First-principles data

Within r²SCAN, Sn$_6$Co$_4$Hf (I$\bar{4}$2m, #121) is found to have a nearest neighbours (Co–Sn) of 2.48 Å and a nearest neighbours (Hf–Co) of 3.00 Å.
FrRhS$_2$O$_8$ (P$\bar{1}$, #2) was studied in r²SCAN, where its nearest neighbours (S–O) equals 1.45 Å, its nearest neighbours (Rh–O) equals 2.02 Å and its nearest neighbours (Fr–O) equals 3.14 Å.
Within r²SCAN, Zn$_3$Cu$_2$Ti (P4/mmm, #123) is found to have a nearest neighbours (Cu–Zn) of 2.53 Å and a nearest neighbours (Ti–Zn) of 2.77 Å.
Within r²SCAN, Ba2Pd6GeBi (C2/m) is found to have a nearest neighbours (Pd–Ge) of 2.47 Å, a nearest neighbours (Pd–Bi) of 2.73 Å and a nearest neighbours (Ba–Pd) of 3.24 Å.
Within r²SCAN+U+rVV10, Mn(NH$_2$SO$_3$)$_2$·4H$_2$O (P2$_1$/c, #14) is found to have a nearest neighbours (H–O) of 0.97 Å, a nearest neighbours (N–H) of 1.02 Å, a nearest neighbours (S–O) of 1.45 Å and a nearest neighbours (Mn–O) of 2.15 Å.
Y$_5$Br$_8$ (C2/m, #12) was studied in r²SCAN+rVV10, where its nearest neighbours (Y–Br) equals 2.77 Å.
Within r²SCAN, Ba2PtAu (Amm2) is found to have a nearest neighbours (Pt–Au) of 3.00 Å, a nearest neighbours (Ba–Pt) of 3.33 Å and a nearest neighbours (Ba–Au) of 3.34 Å.
Within r²SCAN+rVV10, PuCr$_2$Tl$_3$Te$_6$ (C2/m, #12) is found to have a nearest neighbours (Cr–Te) of 2.77 Å, a nearest neighbours (Pu–Te) of 3.07 Å and a nearest neighbours (Tl–Te) of 3.31 Å.
Within r²SCAN, AlTiSb (I4/mmm, #139) is found to have a nearest neighbours (Al–Sb) of 2.73 Å and a nearest neighbours (Ti–Al) of 2.79 Å.
Within r²SCAN+rVV10, Sn$_3$AsSe$_6$ (P2$_1$/m, #11) is found to have a nearest neighbours (As–Se) of 2.64 Å and a nearest neighbours (Sn–Se) of 2.72 Å.
Within r²SCAN, PdMo$_5$Nb$_6$ (Immm, #71) is found to have a nearest neighbours (Nb–Mo) of 2.76 Å and a nearest neighbours (Nb–Pd) of 2.82 Å.
Ag5Zn2Ga2 (P-1) was studied in r²SCAN, where its nearest neighbours (Zn–Zn) equals 2.74 Å, its nearest neighbours (Ag–Ga) equals 2.75 Å and its nearest neighbours (Ag–Zn) equals 2.75 Å.